Computed values

| compound | symmetry | method | result | measured |
|---|---|---|---|---|
| Ni3Pd | P4/nmm, No. 129 | DFT-r2SCAN | density ρ 10.00 g cm⁻³; energy above the lowest-energy combination of other phases 46 meV/atom; cohesion energy 4.48 eV/atom; Fermi-level density of states 1.20 per eV per atom | - |
| YCoGe2 | Cmcm, No. 63 | DFT-r2SCAN | density ρ 6.95 g cm⁻³; energy above the lowest-energy combination of other phases 7 meV/atom; cohesion energy 4.76 eV/atom; Fermi-level density of states 0.43 per eV per atom | - |
| Ca4CuHf3O12 | P-1, No. 2 | DFT-r2SCAN | density ρ 6.47 g cm⁻³; cohesion energy 6.35 eV/atom; Fermi-level density of states 0.135 per eV per atom | - |
| Hf3O5F2 | P-1, No. 2 | DFT-r2SCAN | density ρ 9.31 g cm⁻³; energy above the lowest-energy combination of other phases 48 meV/atom; cohesion energy 7.33 eV/atom | - |
| Y4N2Te3 | C2/m, No. 12 | DFT-r2SCAN | density ρ 5.57 g cm⁻³; energy above the lowest-energy combination of other phases 46 meV/atom; cohesion energy 5.43 eV/atom | - |
| CuHgBe5AlTe8 | P-42m, No. 111 | DFT-r2SCAN | density ρ 5.58 g cm⁻³; energy above the lowest-energy combination of other phases 38 meV/atom; cohesion energy 3.20 eV/atom | - |
| Y3B12Se2 | I4/mmm | DFT-r2SCAN | density ρ 4.10 g cm⁻³; cohesion energy 6.03 eV/atom; Fermi-level density of states 0.15 per eV per atom | - |
| CaRhTeO6 | P312, No. 149 | DFT-r2SCAN | density ρ 5.22 g cm⁻³; energy above the lowest-energy combination of other phases 15 meV/atom; cohesion energy 4.59 eV/atom | - |
| La2Zn2O5 | Pnma | r2SCAN+U | density ρ 6.49 g cm⁻³; energy above the lowest-energy combination of other phases 52 meV/atom | - |
| FeCr3N2 | P4/nmm | DFT-r2SCAN | density ρ 6.57 g cm⁻³; energy above the lowest-energy combination of other phases 70 meV/atom; cohesion energy 4.62 eV/atom; Fermi-level density of states 0.30 per eV per atom | - |
| La10Mg4Sn5O30 | P-1 | DFT-r2SCAN | density ρ 6.53 g cm⁻³; energy above the lowest-energy combination of other phases 93 meV/atom; cohesion energy 5.94 eV/atom | - |
| Pr2PdSnO7 | Imma | DFT-PBEsol | density ρ 7.05 g cm⁻³ | - |
| Pt5Ag2In | P4/mmm, No. 123 | DFT-r2SCAN | density ρ 16.72 g cm⁻³; energy above the lowest-energy combination of other phases 75 meV/atom; cohesion energy 4.73 eV/atom; Fermi-level density of states 0.80 per eV per atom | - |
| Th7Co4Si9 | P-6, No. 174 | DFT-r2SCAN | density ρ 8.61 g cm⁻³; energy above the lowest-energy combination of other phases 38 meV/atom; cohesion energy 5.84 eV/atom; Fermi-level density of states 0.60 per eV per atom | - |
| NiAu7In | P312, No. 149 | DFT-r2SCAN | density ρ 16.75 g cm⁻³; energy above the lowest-energy combination of other phases 41 meV/atom; cohesion energy 3.47 eV/atom; Fermi-level density of states 0.32 per eV per atom | - |
| CaUO4 | Fd-3m, No. 227 | DFT-r2SCAN | density ρ 7.48 g cm⁻³; cohesion energy 6.44 eV/atom | CaUO4 (R-3m): density = 7.45 g/cm³ |
| La2Ir2O7 | Pnnm | DFT-r2SCAN | density ρ 8.81 g cm⁻³; energy above the lowest-energy combination of other phases 106 meV/atom; cohesion energy 5.94 eV/atom | - |
| CoGeSb | P21/c | DFT-r2SCAN | density ρ 8.01 g cm⁻³; energy above the lowest-energy combination of other phases 123 meV/atom; cohesion energy 3.70 eV/atom; Fermi-level density of states 0.34 per eV per atom | - |
| Gd3NbO7 | Cmcm, No. 63 | DFT-r2SCAN | density ρ 7.49 g cm⁻³; energy above the lowest-energy combination of other phases -4 meV/atom; cohesion energy 7.05 eV/atom | - |
| La2Pd6Si | Immm, No. 71 | DFT-r2SCAN | density ρ 9.25 g cm⁻³; energy above the lowest-energy combination of other phases 15 meV/atom; cohesion energy 5.01 eV/atom; Fermi-level density of states 0.24 per eV per atom | - |
| Ag2SnTeSe2 | Cmc21 | r2SCAN+rVV10 | density ρ 5.88 g cm⁻³; energy above the lowest-energy combination of other phases 61 meV/atom; cohesion energy 3.15 eV/atom | - |
| Rb2NaLiCa4I12 | C2/m | r2SCAN+rVV10 | density ρ 3.67 g cm⁻³; energy above the lowest-energy combination of other phases 29 meV/atom; cohesion energy 3.26 eV/atom | - |
| LaNi2Si2O | I4/mmm | DFT-r2SCAN | density ρ 6.26 g cm⁻³; energy above the lowest-energy combination of other phases 211 meV/atom; cohesion energy 5.50 eV/atom; Fermi-level density of states 0.56 per eV per atom | - |
| YAgTe2 | P-421m, No. 113 | DFT-r2SCAN | density ρ 6.27 g cm⁻³; energy above the lowest-energy combination of other phases 5 meV/atom; cohesion energy 3.98 eV/atom | density = 6.45 g/cm³ (tetragonal, AgGdTe2 type, X-ray) |